Calculated properties

orthorhombic Al₂BaPt₂ (space group Cmme, no. 67), tin on the aluminum site (4-fold site), 1/12 substitution | PBEsol | substitution energy: 0.22 eV
tetragonal copper sulfate (CuSO₄) (space group P4̄2c, no. 112), nitrogen on the oxygen site, 1/16 substitution | MACE-MPA-0 (machine-learned potential) (remark: doubtful: the cells may differ in a second way, such as a distortion that only some of them made, so their differences needn't come from the stated change) | substitution energy: 3.87 eV